## Fe2AlSi (space group P4/mmm)
GGA-PBEsol results
mean density of states in a window of roughly ±0.4 eV centred on EF: 0.835 states/eV per atom

## AgPt (space group P4/mmm), 1 + 1 superlattice
MS-B86bl results
mean density of states in a window of roughly ±0.4 eV centred on EF: 0.852 states/eV per atom

## MnMoCo2 (space group P4/mmm)
WC results
mean density of states in a window of roughly ±0.4 eV centred on EF: 0.865 states/eV per atom
spin polarisation of the electronic states near the Fermi level: 1.21 %
largest atomic spin magnetic moment: 1.469 Bohr magnetons

## HfSnTe4 (space group P-1)
HSE12s results
mean density of states in a window of roughly ±0.4 eV centred on EF: 0.332 states/eV per atom

## NbAgCoNi3 (space group R3m)
LDA results
mean density of states in a window of roughly ±0.4 eV centred on EF: 0.857 states/eV per atom
mixing enthalpy with respect to F-43m NbAgCo4 and F-43m NbAgNi4: 4.554 meV/atom

## Zr4SeS3 (space group I4mm)
vdW-DF3-opt1 results
mean density of states in a window of roughly ±0.4 eV centred on EF: 0.617 states/eV per atom

## MoP (space group P-6m2)
GGA-PBEsol results
mean density of states in a window of roughly ±0.4 eV centred on EF: 0.397 states/eV per atom

## perovskite Ti3AlC
BEEF-vdW results
mean density of states in a window of roughly ±0.4 eV centred on EF: 0.709 states/eV per atom

## Hf2TaV3C4 (space group C2)
WC results
mean density of states in a window of roughly ±0.4 eV centred on EF: 0.375 states/eV per atom

## LaCo2BGe (space group I4mm)
WC results
mean density of states in a window of roughly ±0.4 eV centred on EF: 0.628 states/eV per atom

## Yb4Ag3PtSb4 (space group P-43m)
LAK results
remark: doubtful
mean density of states in a window of roughly ±0.4 eV centred on EF: 0.308 states/eV per atom

## VTa3Nb2C6 (space group P3m1), on the lattice of HfTa3Nb2C6
optB88-vdW results
mean density of states in a window of roughly ±0.4 eV centred on EF: 0.412 states/eV per atom

## BaNbP2O8 (space group C2/m), +0.75% uniaxial strain along [100]
OFR2 results
remark: doubtful: a missing or small moment may come from starting with too little spin, or none
mean density of states in a window of roughly ±0.4 eV centred on EF: 0.489 states/eV per atom

## ordered TiTa0.5Nb0.5Cu4 (space group C2/m), +2% biaxial strain in the (010) plane
r²SCAN results
mean density of states in a window of roughly ±0.4 eV centred on EF: 0.421 states/eV per atom
strain energy per atom: 11.12 meV/atom
mean biaxial stress (tension positive): 6.671 GPa

## IrRhPt10 (space group C2/m), +4.5% biaxial strain in the (001) plane
GGA-PBEsol results
mean density of states in a window of roughly ±0.4 eV centred on EF: 1.534 states/eV per atom
mean biaxial stress (tension positive): 9.412 GPa

## Nb2PtAl3 (space group P6_3/mmc)
OFR2 results
mean density of states in a window of roughly ±0.4 eV centred on EF: 0.417 states/eV per atom